Simulation summary

amorphous gallium-zinc oxide (1:2 Ga:Zn), O atom (bonded to 2 Ga and 1 Zn; to 2 Ga and 2 Zn without the defect; 2.46 Å from the defect) at an O vacancy (charge +2; the missing O was bonded to 2 Ga and 2 Zn; nearest metals Zn at 2.1 Å, Ga at 2.5 Å, Ga at 2.6 Å, Ga at 2.6 Å and Zn at 2.7 Å) | r2SCAN (remark: such values missed their lab check; a learned potential made the glass) | nuclear quadrupole coupling constant C_Q of ¹⁷O 4.89 MHz | quadrupolar asymmetry parameter η_Q 0.18
amorphous gallium-zinc oxide (2:1 Ga:Zn), O atom (bonded to 3 Ga; 3.22 Å from the defect) at an O vacancy (charge 0; the missing O was bonded to 3 Ga; nearest metals Ga at 1.6 Å, Ga at 1.7 Å, Zn at 3.4 Å, Zn at 3.4 Å and Ga at 3.5 Å) | LAK on r2SCAN geometries (remark: such values missed their lab check; a learned potential made the glass; includes a lasting rearrangement of the glass) | nuclear quadrupole coupling constant C_Q of ¹⁷O 5.59 MHz
amorphous In-Ga-Zn-O (In:Ga:Zn = 1:1:2), O atom (bonded to 1 In, 1 Ga and 2 Zn; 3.25 Å from the defect) at an O vacancy (charge 0; the missing O was bonded to 2 In and 2 Zn; nearest metals Zn at 1.6 Å, In at 1.9 Å, In at 2.4 Å, Zn at 2.6 Å and Ga at 3.3 Å) | LAK on r2SCAN geometries (remark: such values missed their lab check; a learned potential made the glass) | nuclear quadrupole coupling constant C_Q of ¹⁷O 1.76 MHz
amorphous In-Ga-Zn-O (In:Ga:Zn = 5:1:6), O atom (bonded to 1 In and 3 Zn; 3.16 Å from the defect) at interstitial H (charge -1; as a hydroxyl; nearest metals Zn at 2.6 Å, In at 2.7 Å, Ga at 2.8 Å, Zn at 2.8 Å and In at 2.8 Å) | HSE06 on r2SCAN geometries (remark: such values missed their lab check; a learned potential made the glass; it may ionize in a larger cell; metals trap two of the electrons, and in HSE06 such forms are almost never as stable as charge +1; the sign means little, as η is near 1) | nuclear quadrupole coupling constant C_Q of ¹⁷O 3.26 MHz
amorphous Ga-Zn oxide (Ga:Zn = 5:1), O atom (bonded to 2 Ga and 1 Zn; 2.89 Å from the defect) at interstitial H (charge -1; as H on metal; nearest metals Ga at 1.5 Å, Ga at 2.7 Å, Ga at 2.8 Å, Ga at 3.2 Å and Zn at 3.4 Å) | HSE06 on r2SCAN geometries (remark: such values missed their lab check; a learned potential made the glass; usually not the lowest form at this charge) | nuclear quadrupole coupling constant C_Q of ¹⁷O 5.55 MHz
amorphous In-Ga oxide (In:Ga = 2:1), O atom (bonded to 1 In and 2 Ga; 2.85 Å from the defect) at an O vacancy with one H 4.4 Å away (charge +1; as H on metal; the missing O was bonded to 1 In and 2 Ga; the metals nearest to the vacant site are Ga at 2.1 Å, Ga at 2.5 Å, In at 2.7 Å, In at 3.1 Å and Ga at 3.2 Å) | HSE06 on r2SCAN geometries (remark: such values missed their lab check; a learned potential made the glass) | nuclear quadrupole coupling constant C_Q of ¹⁷O 5.87 MHz
amorphous In-Ga-Zn-O (In:Ga:Zn = 2:3:1), O atom (bonded to 3 In and 1 Ga; to 2 In and 1 Ga without the defect; 2.48 Å from the defect) at an O vacancy holding one H (charge -1; as H on metal; the missing O was bonded to 1 In, 2 Ga and 1 Zn; nearest metals Ga at 1.6 Å, Ga at 1.8 Å, Zn at 2.5 Å, In at 2.8 Å and Ga at 3.3 Å) | HSE06 on r2SCAN geometries (remark: such values missed their lab check; a learned potential made the glass; metals trap two of the electrons, and in HSE06 such forms are almost never as stable as charge +1) | nuclear quadrupole coupling constant C_Q of ¹⁷O 3.45 MHz
amorphous form of In₂O₃, O atom (bonded to 4 In; 2.92 Å from the defect) at an O vacancy (charge +2; the missing O was bonded to 4 In; nearest metals In at 2.5 Å, In at 2.5 Å, In at 2.5 Å, In at 2.7 Å and In at 3.5 Å) | HSE06 on r2SCAN geometries (remark: such values missed their lab check; a learned potential made the glass) | nuclear quadrupole coupling constant C_Q of ¹⁷O 2.63 MHz
amorphous In-Ga-Zn-O (In:Ga:Zn = 1:3:6), O atom (bonded to 1 In, 1 Ga and 1 Zn; 2.71 Å from the defect) at an O vacancy holding two H (charge +2; as one H on metal and a hydroxyl; the missing O was bonded to 3 In and 1 Zn; nearest metals In at 2.2 Å, In at 2.4 Å, Zn at 2.5 Å, In at 3.1 Å and In at 3.2 Å) | HSE06 on r2SCAN geometries (remark: such values missed their lab check; a learned potential made the glass) | nuclear quadrupole coupling constant C_Q of ¹⁷O 3.64 MHz
amorphous indium-gallium oxide (1:5 In:Ga), O atom (bonded to 3 Ga; 2.79 Å from the defect) at an O vacancy holding two H (charge +2; as one H on metal and a hydroxyl; the missing O was bonded to 3 Ga; nearest metals Ga at 1.9 Å, Ga at 2.2 Å, Ga at 2.3 Å, In at 3.5 Å and Ga at 3.7 Å) | LAK on r2SCAN geometries (remark: such values missed their lab check; a learned potential made the glass) | nuclear quadrupole coupling constant C_Q of ¹⁷O 4.50 MHz
amorphous gallium-zinc oxide (1:5 Ga:Zn), O atom (bonded to 1 Ga and 3 Zn; 2.71 Å from the defect) at an O vacancy holding one H (charge +1; as H on metal; the missing O was bonded to 4 Zn; nearest metals Zn at 1.9 Å, Zn at 2.0 Å, Zn at 2.0 Å, Zn at 2.4 Å and Zn at 3.1 Å) | r2SCAN (remark: such values missed their lab check; a learned potential made the glass) | nuclear quadrupole coupling constant C_Q of ¹⁷O 2.36 MHz | quadrupolar asymmetry parameter η_Q 0.52
amorphous indium-zinc oxide (1:2 In:Zn), O atom (bonded to 1 In and 2 Zn at 1.88 to 2.07 Å), defect-free, melt-quenched sample 6 | r2SCAN with semicore states (remark: such values missed their lab check; a learned potential made the glass) | nuclear quadrupole coupling constant C_Q of ¹⁷O 3.99 MHz
amorphous In-Ga-Zn-O (In:Ga:Zn = 3:1:1), O atom (bonded to 4 In; 3.87 Å from the defect) at an O vacancy (charge +2; the missing O was bonded to 1 In and 2 Ga; nearest metals Ga at 2.1 Å, Ga at 2.2 Å, In at 2.8 Å, In at 3.4 Å and In at 3.5 Å) | HSE06 on r2SCAN geometries (remark: such values missed their lab check; a learned potential made the glass) | nuclear quadrupole coupling constant C_Q of ¹⁷O 2.03 MHz
amorphous In-Ga-Zn-O (In:Ga:Zn = 1:3:2), O atom (bonded to 1 In, 1 Ga and 1 Zn; 2.96 Å from the defect) at an O vacancy (charge 0; the missing O was bonded to 1 In and 2 Zn; nearest metals Zn at 1.8 Å, In at 1.8 Å, Zn at 1.8 Å, In at 3.4 Å and In at 3.4 Å) | HSE06 on r2SCAN geometries (remark: such values missed their lab check; a learned potential made the glass) | nuclear quadrupole coupling constant C_Q of ¹⁷O 4.75 MHz
amorphous In-Ga-Zn-O (In:Ga:Zn = 2:1:3), O atom (bonded to 2 In and 1 Zn; 3.43 Å from the defect) at an O vacancy holding two H (charge 0; as two H on metals; the missing O was bonded to 1 Ga and 3 Zn; nearest metals Zn at 1.9 Å, Zn at 2.0 Å, Zn at 2.5 Å, Ga at 3.2 Å and Zn at 3.3 Å) | LAK on r2SCAN geometries (remark: such values missed their lab check; a learned potential made the glass) | nuclear quadrupole coupling constant C_Q of ¹⁷O -3.70 MHz
amorphous indium-gallium oxide (1:1 In:Ga), O atom (bonded to 2 In and 1 Ga; 3.55 Å from the defect) at an O vacancy holding two H (charge +2; as one H on metal and a hydroxyl; the missing O was bonded to 2 In and 2 Ga; nearest metals Ga at 2.0 Å, In at 2.3 Å, Ga at 2.3 Å, In at 3.0 Å and In at 3.3 Å) | HSE06 on r2SCAN geometries (remark: such values missed their lab check; a learned potential made the glass) | nuclear quadrupole coupling constant C_Q of ¹⁷O 6.55 MHz
amorphous In-Ga-Zn-O (In:Ga:Zn = 3:2:1), O atom (bonded to 1 In, 1 Ga and 1 Zn; 3.17 Å from the defect) at an O vacancy (charge 0; the missing O was bonded to 1 In, 1 Ga and 1 Zn; nearest metals Zn at 1.5 Å, Ga at 1.7 Å, In at 2.5 Å, In at 3.1 Å and Ga at 3.4 Å) | HSE06 on r2SCAN geometries (remark: such values missed their lab check; a learned potential made the glass) | nuclear quadrupole coupling constant C_Q of ¹⁷O 5.12 MHz
amorphous indium-zinc oxide (1:5 In:Zn), O atom (bonded to 4 Zn; 3.65 Å from the defect) at interstitial H (charge -1; as H on metal; nearest metals Zn at 1.7 Å, Zn at 1.7 Å, Zn at 1.7 Å, Zn at 3.3 Å and Zn at 3.4 Å) | HSE06 on r2SCAN geometries (remark: such values missed their lab check; a learned potential made the glass; usually not the lowest form at this charge) | nuclear quadrupole coupling constant C_Q of ¹⁷O 3.45 MHz
amorphous indium-zinc oxide (1:3 In:Zn), O atom (bonded to 4 Zn at 1.96 to 2.01 Å), defect-free, melt-quenched sample 7 | r2SCAN with semicore states (remark: such values missed their lab check; a learned potential made the glass) | nuclear quadrupole coupling constant C_Q of ¹⁷O -1.45 MHz
amorphous indium-zinc oxide (5:1 In:Zn), O atom (bonded to 3 In and 1 Zn; 3.57 Å from the defect) at interstitial H (charge +1; as a hydroxyl; nearest metals In at 2.6 Å, In at 2.8 Å, In at 2.9 Å, In at 2.9 Å and In at 3.1 Å) | LAK on r2SCAN geometries (remark: such values missed their lab check; a learned potential made the glass) | nuclear quadrupole coupling constant C_Q of ¹⁷O -2.25 MHz
amorphous indium-zinc oxide (2:1 In:Zn), O atom (bonded to 3 In and 1 Zn; 2.97 Å from the defect) at an O vacancy holding one H (charge -1; as H on metal; the missing O was bonded to 4 In; nearest metals In at 1.7 Å, In at 2.4 Å, In at 2.5 Å, In at 2.5 Å and Zn at 2.8 Å) | r2SCAN (remark: such values missed their lab check; a learned potential made the glass; it may ionize in a larger cell; metals trap two of the electrons, and in HSE06 such forms are almost never as stable as charge +1; includes a lasting rearrangement of the glass) | nuclear quadrupole coupling constant C_Q of ¹⁷O 1.78 MHz | quadrupolar asymmetry parameter η_Q 0.68
amorphous indium-gallium oxide (1:2 In:Ga), O atom (bonded to 1 In and 2 Ga; to 2 In and 2 Ga without the defect; 2.47 Å from the defect) at interstitial H (charge +1; as a hydroxyl; nearest metals Ga at 2.5 Å, In at 2.9 Å, In at 2.9 Å, Ga at 3.0 Å and Ga at 3.2 Å) | r2SCAN (remark: such values missed their lab check; a learned potential made the glass; the structure isn't a minimum in HSE06) | nuclear quadrupole coupling constant C_Q of ¹⁷O 3.88 MHz | quadrupolar asymmetry parameter η_Q 0.33
amorphous In-Ga oxide (In:Ga = 3:1), O atom (bonded to 4 In at 2.14 to 2.35 Å), defect-free, quenched sample 5 | r2SCAN with semicore states (remark: such values missed their lab check; a learned potential made the glass) | nuclear quadrupole coupling constant C_Q of ¹⁷O 2.11 MHz
amorphous In-Ga-Zn-O (In:Ga:Zn = 4:1:1), O atom (bonded to 2 In, 1 Ga and 1 Zn; 3.70 Å from the defect) at an O vacancy holding one H (charge +1; as H on metal; the missing O was bonded to 2 In, 1 Ga and 1 Zn; nearest metals Ga at 1.6 Å, Zn at 2.1 Å, In at 2.4 Å, In at 2.5 Å and Ga at 3.2 Å) | HSE06 on r2SCAN geometries (remark: such values missed their lab check; a learned potential made the glass) | nuclear quadrupole coupling constant C_Q of ¹⁷O -1.71 MHz